Calculations on CaZnCoF6 (P-31c) with r²SCAN+U yield a cv at 298 K of 0.698 J/g·K.
Calculations on Li2BaCaP2 (P-3m1) with r2SCAN yield a cv at 298 K of 0.528 J/g·K.
With r2SCAN, we obtain for Sr2GeO4 (Pna2_1) a cv at 298 K of 0.449 J/g·K.
Calculations on Na3Sc(BO3)2 (P2_1/c) with r2SCAN yield a cv at 298 K of 0.904 J/g·K.
With r²SCAN+rVV10, we obtain for K2PtBr4 (P4/mmm) a cv at 298 K of 0.286 J/g·K.
With r²SCAN+rVV10, we obtain for anti-K2NiF4-type Ca4Bi2O a cv at 298 K of 0.276 J/g·K.
With r2SCAN, we obtain for MoO3 (P6_3/m) a cv at 298 K of 0.499 J/g·K.
With r2SCAN, we obtain for LiLa4CuO8 (Cmmm) a cv at 298 K of 0.383 J/g·K.
With r²SCAN+rVV10, we obtain for Cs2CuNbSe4 (Fddd) a cv at 298 K of 0.258 J/g·K.
With r2SCAN, we obtain for YCuZnAs2 (P3m1) a cv at 298 K of 0.324 J/g·K.
Calculations on BaSc2F8 (C2/m) with r2SCAN yield a cv at 298 K of 0.614 J/g·K.
With r2SCAN, we obtain for Zr3Ni4Bi4 (I-42m) a cv at 298 K of 0.194 J/g·K.
With r²SCAN+rVV10, we obtain for AgMg2AlTe4 (I-42m) a cv at 298 K of 0.270 J/g·K.
With r2SCAN, we obtain for orthorhombic Sm2TiO5 a cv at 298 K of 0.363 J/g·K.
With r²SCAN+U, we obtain for ZnCrF6 (R-3) a cv at 298 K of 0.708 J/g·K.
Calculations on CsSmS2 (R-3m) with r²SCAN+rVV10 yield a cv at 298 K of 0.272 J/g·K.
Calculations on Mg2MnF6 (P-31m) with r²SCAN+U yield a cv at 298 K of 0.852 J/g·K.
Calculations on BaMn(BO3)2 (R-3) with r²SCAN+U yield a cv at 298 K of 0.510 J/g·K.
With r2SCAN, we obtain for olivine-type LiScSiO4 a cv at 298 K of 0.834 J/g·K.
Calculations on HfZr2S6 (C2/m) with r²SCAN+rVV10 yield a cv at 298 K of 0.365 J/g·K.
Calculations on CaMo3(BO3)4 (C2) with r²SCAN+U yield a cv at 298 K of 0.560 J/g·K.
With r²SCAN+U, we obtain for CrF2 (P2_1/c) a cv at 298 K of 0.707 J/g·K.
With r2SCAN, we obtain for Cu2ZnSiTe2Se2 (Fmm2) a cv at 298 K of 0.296 J/g·K.
Calculations on gillespite II (BaFeSi4O10) with r²SCAN+U yield a cv at 298 K of 0.562 J/g·K.